Computed values

## hexagonal GeSb4Te7 [P-3m1], W substituting for Sb (site 2 of 2), 1 in 16
hybrid DFT (HSE06) results
calculated max. energy gap near E_F: 0.485 eV
calculated energy of the lowest unoccupied state relative to the highest occupied state: 0.485 eV
net μ_spin per cell: 3 μ_B
maximum site-projected spin moment: 2.108 μ_B
observed: GeSb4Te7 (amorphous): optical gap = 0.5 eV (film, optical transmission)

## CuZn3Ga(110) surface [Cmcm], 8.1 Å thick
DFT (LDA) results
remark: doubtful: it includes the strain energy of another functional's geometry
surface formation energy: 1.22 J m⁻²

## TaGeSb [P4/nmm], (100) surface, 5.6 Å film
DFT (r2SCAN) results
mean NN distance: 2.706 Å
extent of the slab's atomic coordinates along the surface normal: 3.932 Å
minimum atomic pair distance r_min: 2.590 Å

## TiVMo2N4 [P3m1], (11-20) surface, 5.6 Å film
DFT-PBEsol results
work function: 3.84 eV